Calculated properties

Compound & Symmetry & System & Functional & Remark & Result & observed \\
\hline
MgF$_2$(101)/SnSe(100) (Pnma) junction, lattice match 2 & - & - & r2SCAN+rVV10 & - & work of interfacial separation 0.270 J m-2; shortest interatomic distance across the interface 2.85 Å; interface dipole Δ -0.349 eV & - \\
I41/amd YPO4(100) on P63/mmc InSe(0001) & - & - & r2SCAN+rVV10 & - & work of interfacial separation 0.286 J m-2; shortest interatomic distance across the interface 3.06 Å; interface dipole Δ 0.00498 eV & - \\
P42/mnm MgF2(101) on Fdd2 PtF4(110), fit 3 & - & - & r2SCAN+rVV10 with HSE06 band edges & - & band offset VBM(MgF$_2$) − VBM(PtF$_4$) -1.68 eV; band offset CBM(MgF$_2$) − CBM(PtF$_4$) 4.65 eV & - \\
I-42d SiO2(100) on Fm-3m MgS(100) & - & - & r2SCAN+rVV10 & - & work of interfacial separation 0.419 J m-2; shortest interatomic distance across the interface 1.91 Å; interface dipole Δ 0.771 eV & - \\
VMgO$_2$ & R$\bar{3}$m & - & r2SCAN & - & largest atom-resolved magnetic moment 2.08 Bohr magnetons; magnetisation μ$_{0M}$ 0.00 T; energy change from FM to the most stable non-FM ordering -343 meV per magnetic atom & - \\
Pnnm Zr2Se(100) on F-43m ZnS(110) & - & - & r2SCAN+rVV10 & this method failed a lab check: work of separation & work of interfacial separation 1.36 J m-2 & - \\
Al$_8$CuZr$_2$ & P4/mmm & - & PBEsol & - & E$_f$ -0.4 eV atom⁻¹ & - \\
CsBr(110)/BaSnO$_3$(100) junction & - & - & r2SCAN+rVV10 & - & work of interfacial separation 0.685 J m-2; shortest interatomic distance across the interface 2.82 Å; interface dipole Δ -1.13 eV & - \\
ScPd$_3$(100)/CaS(100) junction, lattice match 2 & - & - & r2SCAN+rVV10 & this method failed a lab check: work of separation & work of interfacial separation 1.30 J m-2 & - \\
RuLaSiO & P4/nmm & - & PBEsol & - & K$_0$ 101 GPa & - \\
hexagonal Co(0001)/CaCl$_2$(010) junction & - & - & r2SCAN+rVV10 & this method failed a lab check: work of separation & work of interfacial separation 0.625 J m-2 & - \\
NiSi/GaP(100) & - & - & r2SCAN with HSE06 band edges & this method failed a lab check: a barrier's change between two contacts on one III–V crystal; this method failed a lab check: a barrier's change between two nitrides or other such compounds on Si or Ge & E$_c$ − E$_F$ at the interface 1.18 eV; E$_F$ − E$_v$ at the interface 1.06 eV & - \\
KBr(100)/Mg$_2$Sn(110) junction & - & - & r2SCAN+rVV10 & - & work of interfacial separation 0.363 J m-2; shortest interatomic distance across the interface 2.76 Å; interface dipole Δ -2.13 eV & - \\
GeSi$_3$O$_8$ & C2 & - & HSE06 & - & calculated bandgap 6.8 eV & - \\
AlInP$_2$(100) [zincblende (110)]/ScAlO$_3$(100) junction & - & - & r2SCAN+rVV10 & - & work of interfacial separation 1.32 J m-2; shortest interatomic distance across the interface 1.75 Å; interface dipole Δ 0.683 eV & - \\
cubic CdSe(110)/Bi$_2$Sn$_2$O$_7$(110) heterojunction & - & - & r2SCAN+rVV10 with HSE06 band edges & - & band offset VBM(CdSe) − VBM(Bi$_2$Sn$_2$O$_7$) 1.26 eV; band offset CBM(CdSe) − CBM(Bi$_2$Sn$_2$O$_7$) -0.857 eV & - \\
Lu$_2$Si$_2$O$_7$(110)/Y$_2$Si$_2$O$_7$(110) heterojunction & - & - & r2SCAN+rVV10 with HSE06 band edges & - & band offset VBM(Lu$_2$Si$_2$O$_7$) − VBM(Y$_2$Si$_2$O$_7$) 0.0860 eV; band offset CBM(Lu$_2$Si$_2$O$_7$) − CBM(Y$_2$Si$_2$O$_7$) 0.193 eV & - \\
Al$_6$NbZr & P4/mmm & - & r2SCAN+rVV10 & - & work of adhesion to Al(001) (r2SCAN+rVV10) 3.70 J m-2 & - \\
NaF(100)/MgSc$_2$S$_4$(100) junction & - & - & r2SCAN+rVV10 & - & work of interfacial separation 0.468 J m-2; shortest interatomic distance across the interface 1.94 Å; interface dipole Δ -2.13 eV & - \\
hexagonal GaN(11$\bar{2}$0)/GaP(100) heterojunction & - & - & r2SCAN+rVV10 with HSE06 band edges & - & band offset VBM(GaN) − VBM(GaP) -0.881 eV; band offset CBM(GaN) − CBM(GaP) 0.106 eV & - \\
rutile SnO2 & P42/mnm & - & r2SCAN & - & calculated bandgap 1.8 eV & band gap 3.5 eV (approximate) \\
Au(110)/NbTe$_4$(100) junction, lattice match 2 & - & - & r2SCAN+rVV10 & - & work of interfacial separation 1.07 J m-2; shortest interatomic distance across the interface 2.64 Å; contact potential V$_c$ 0.213 eV & - \\
NaCl(100)/CaZn$_2$P$_2$(10$\bar{1}$1) junction & - & - & r2SCAN+rVV10 & - & work of interfacial separation 0.484 J m-2; shortest interatomic distance across the interface 2.83 Å; interface dipole Δ -0.609 eV & - \\
HfB$_2$(0001)/Pd(111) junction & - & - & r2SCAN+rVV10 & - & work of interfacial separation 5.79 J m-2; shortest interatomic distance across the interface 2.50 Å; contact potential V$_c$ -0.530 eV & - \\
two-layer PtSe$_2$ slab & - & - & r2SCAN+rVV10 & this method failed a lab check: work of separation & interlayer separation energy 0.337 J m-2 & - \\
RuLaSi & P4/nmm & - & r2SCAN & - & shear modulus 41 GPa; Young's modulus (Y) 103 GPa & - \\
AlOs$_2$Ta$_5$Zr$_4$ & Amm2 & (013) slab & r2SCAN & - & surface energy γ 2.5 J m-2 & - \\
Al(100)/LaOCl(001) junction, lattice match 2 & - & - & r2SCAN+rVV10 & this method failed a lab check: work of separation & work of interfacial separation 0.248 J m-2 & - \\
P-3m1 HfS2(0001) on P-3m1 SnS2(0001), fit 2 & - & - & r2SCAN+rVV10 & - & work of interfacial separation 0.233 J m-2; shortest interatomic distance across the interface 3.38 Å; interface dipole Δ 0.0407 eV & - \\
Ti3TaO & Pm-3m & - & r2SCAN & - & mass per unit volume 7.86 g/cm³; signed distance to the hull of all other phases (positive above) 72 meV/atom; E$_{coh}$ 6.12 eV atom⁻¹; D(E$_F$) 0.45 per eV per atom & - \\
barium in copper at 750 K & - & - & r2SCAN & - & free energy of solute segregation to grain boundaries -2.25 eV; E$_{seg}$ at the most stable site -2.83 eV; volume change per dissolved impurity atom 25.4 Å3 & - \\
ZrTe$_2$(0001)/Co$_2$FeAl(111) junction & - & - & r2SCAN+rVV10 & - & work of interfacial separation 2.15 J m-2; shortest interatomic distance across the interface 2.53 Å; contact potential V$_c$ 0.975 eV & - \\